First-principles data

r²SCAN+rVV10 with HSE06 band edges gives BaHCl(101) (P4/nmm)/BaHBr(101) (P4/nmm), fit 4 a VBO (BaHCl − BaHBr) of -0.488 eV and a CBO (BaHCl − BaHBr) of -0.134 eV.
r²SCAN+rVV10 with HSE06 band edges predicts that KI(100) (Fm-3m)/GaBO3(10-14) (R-3c) has a VBO (KI − GaBO3) of 3.13 eV and a CBO (KI − GaBO3) of 1.54 eV.